Simulation summary

r²SCAN predicts that a stack of SiO2 on Si(001) (model 2) (interface 2) (remark: one small model of the interface; the same calculation in HSE06 missed its lab check) has a VBO (VBM of Si minus VBM of amorphous SiO₂) of 3.15 eV and a conduction band offset, EC(a-SiO₂) − EC(Si) of 2.46 eV.
r²SCAN gives a stack of SiO2 on the polar faces of 4H-SiC (model 4) (interface 2, the C face, (000-1), of 4H-SiC against SiO2) (remark: one small model of the interface; the same calculation in HSE06 missed its lab check) a valence band offset (VBM of 4H-SiC less that of amorphous SiO2) of 2.03 eV and a conduction band offset (CBM of amorphous SiO2 less that of 4H-SiC) of 1.72 eV.